orthorhombic FeRuPt14 (Amm2) | r²SCAN | average Bader volume of Fe 9.6 Å3 | average Bader volume of Ru 13.6 Å3 | average Bader volume of Pt 15.6 Å3
ScHf4Se8 (R-3m) | r²SCAN | average Bader volume of Sc 11.1 Å3 | average Bader volume of Hf 13.6 Å3 | average Bader volume of Se 30.3 Å3
cubic Mo6GaGe (Pm-3) | r²SCAN | average Bader volume of Mo 15.2 Å3 | average Bader volume of Ga 13.5 Å3 | average Bader volume of Ge 15.4 Å3
monoclinic Mg3Cu2Ga4 (C2/m) | r²SCAN | average Bader volume of Mg 6.3 Å3 | average Bader volume of Cu 20.7 Å3 | average Bader volume of Ga 22.7 Å3
tetragonal PrCu2Ge2 (I4/mmm) | r²SCAN | average Bader volume of Pr 20.3 Å3 | average Bader volume of Cu 14.4 Å3 | average Bader volume of Ge 19.6 Å3
Ba2FeSe3 (Pnma) | r2SCAN+rVV10 | average Bader volume of Ba 27.3 Å3 | average Bader volume of Fe 14.6 Å3 | average Bader volume of Se 35.8 Å3
CaCo2O4 (I41/a) | r2SCAN+U | average Bader volume of Ca 11.2 Å3 | average Bader volume of Co 8.9 Å3 | average Bader volume of O 12.1 Å3
trigonal ZnIrAsO6 (P-31c) | r²SCAN | average Bader volume of Zn 9.1 Å3 | average Bader volume of Ir 11.4 Å3 | average Bader volume of As 6.0 Å3 | average Bader volume of O 11.3 Å3